thermal ALD of TiSi2 on Si/Ti-terminated C54-TiSi2(131) (axes a < b < c) from Ti(CH3)Cl3, then SiCl4, then H2, doses: 10 Pa for 2 s then 100 Pa for 10 s then 100 Pa for 10 s, with 5 s purges | a mean-field microkinetic model on RPBE//rev-vdW-DF2 (worse than guessing on published processes) (remark: this model missed its lab check; growth from the precursor alone may be false; the model has no sink for the precursor's carbon, so any that stays limits growth; saturation is unsure, as dense layers rebuild the surface; no growth of TiSi2, with solid C favoured; that may be false, as this functional puts deposition too far uphill) | net Si growth per cycle (100 °C): 0.00 atoms/nm² | net Ti growth per cycle (100 °C): 0.00 atoms/nm²